{"compound": "a single Pt adatom at an A step (with a square microfacet) of Ag(111)", "method": "RPBE", "remark": "the adatom is metastable, as it's lower once it enters or rearranges the surface", "energy change on moving from the terrace to the foot of the step [eV]": -0.770}
{"compound": "Ni adatom at a close-packed Ir(100) step", "method": "RPBE", "remark": "functionals disagree on its spin", "energy change on moving from the terrace to the foot of the step [eV]": -0.243}